Simulation summary

bare monoclinic HfO2(-111), C atom (bonded to 3 H and C; one of 2 alike) of intact adsorbed ZnEt2, coverage 0.76 per nm² | PBEsol ΔSCF on r2SCAN+rVV10 geometries (remark: its lab check passed, but had no case like this) | BE(C 1s) relative to E_vac of the surface prior to adsorption (single-line experimental calibration) 289.77 eV
B3-type GaN with Sc at 25% cation-site occupancy, cell and ions relaxed to zero stress, single Ga36Sc12N48 SQS cell | HSE06 on r2SCAN+rVV10 geometries (remark: not checked against measurements) | VBO vs. wurtzite phase, anion-site alignment -0.15 eV | conduction band minimum relative to that of the wurtzite phase, anion-aligned -0.18 eV
α-quartz silica, V(O) defect, charge -1, spin 1/2, about C1 symmetry, nucleus: O with 2 Si at 1.61 to 1.63 Å, 4.23 Å from the atom with the most spin | HSE06 (remark: a lower, rearranged state exists) | principal component of A(¹⁷O) with the smallest absolute value -4.37 MHz | ¹⁷O A-tensor eigenvalue of intermediate magnitude -4.46 MHz | ¹⁷O HFC principal value A_ii (greatest in magnitude) -6.89 MHz | A_iso^core(¹⁷O) 0.51 MHz
gaseous GeEt2, name: diethylgermanium | ωB97M-V without VV10//ωB97X-D3(BJ) | molecular dipole moment 0.90 D